[HSE06] Ca8Pt5Au [I-4], Cd substituting for Ca (3-fold site), 1 in 16: D(E) averaged from about 0.4 eV below to about 0.4 eV above EF = 0.339 states/eV per atom
[HSE06] Mo3Ni [#223], neutral Ni-site vacancy, 32-atom cell: D(E) averaged from about 0.4 eV below to about 0.4 eV above EF = 0.783 states/eV per atom
[PBEsol] InCr4NiSe8 [F-43m], neutral In interstitial, 28-atom cell (remark: doubtful): D(E) averaged from about 0.4 eV below to about 0.4 eV above EF = 0.388 states/eV per atom, spin polarization near the Fermi level = 39.33 %, total spin magnetic moment of the cell = 23.58 μ_B, largest local spin magnetic moment μ_spin = 2.901 μ_B
[WC] SrRuGe3 [I4mm], Os substituting for Ru, 1 in 5: D(E) averaged from about 0.4 eV below to about 0.4 eV above EF = 0.547 states/eV per atom
[vdW-DF2] AgAl7 [#166], In dopant on an Al site (site 1 of 4), 1 in 28: D(E) averaged from about 0.4 eV below to about 0.4 eV above EF = 0.362 states/eV per atom
[r2SCAN] LaPd6Cu6 [#12], neutral Pd-site vacancy (site 1 of 3), 26-atom cell: D(E) averaged from about 0.4 eV below to about 0.4 eV above EF = 0.326 states/eV per atom
[PBEsol] Sn3Ge4Si5 [#8], In dopant on a Sn site (next to 2 Ge, 1 Si and 1 Sn), 1 in 6 (remark: doubtful: it relaxed to a cell whose proportions differ from the given one's by over 8%): D(E) averaged from about 0.4 eV below to about 0.4 eV above EF = 0.115 states/eV per atom
[rev-vdW-DF2] ordered Hf0.25Zr0.25Ti0.5Te2 [#12] (remark: doubtful): D(E) averaged from about 0.4 eV below to about 0.4 eV above EF = 0.442 states/eV per atom
[WC] Sn5SiGe6 [P1]: D(E) averaged from about 0.4 eV below to about 0.4 eV above EF = 0.100 states/eV per atom
[OFR2] LaIrSb [#157], neutral Sb-site vacancy, 27-atom cell: D(E) averaged from about 0.4 eV below to about 0.4 eV above EF = 0.421 states/eV per atom
[HSE06] La4SnSbSe2 [#10], neutral Sn-site vacancy, 32-atom cell: D(E) averaged from about 0.4 eV below to about 0.4 eV above EF = 0.352 states/eV per atom
[HSE06] TiPdCuIn [#216], neutral In-on-Cu antisite, 32-atom cell: D(E) averaged from about 0.4 eV below to about 0.4 eV above EF = 0.288 states/eV per atom